At the r2SCAN+rVV10 level, α-cristobalite SiO2(101) (4.9 single silanols nm⁻²) following replacement of 0.6 OH nm⁻² by F (1.63 nm² cell) (remark: from a provisional projection) shows a mean ICOHP for F-Si pairs where the added F binds to 1 Si of -8.96 eV and an ICOBI-derived mean bond order of F–Si bonds formed by added F having 1 Si in the first coordination shell of 0.66.